DFT results

The band of the bend of OH bonded to Hf and Si (mixed with the Si-O stretch of OH bonded to Si; bend of OH bonded to Si; 2 modes per cell) at the reacting site before the step Hf-O-H* + SiH3(NiPr2) → Hf-O-SiH3* + HNiPr2 (earlier: HfCl4 binds at O-H and loses Cl as HCl, then H2O replaces the grafted group's Cl with OH, releasing HCl (three times)) on hydroxylated (101) face of α-cristobalite SiO2 with 4.9 OH nm⁻² present as single silanols (1.6 nm² per periodic cell) was studied in r²SCAN+rVV10, where its share of the named motion in the band equals 36 %.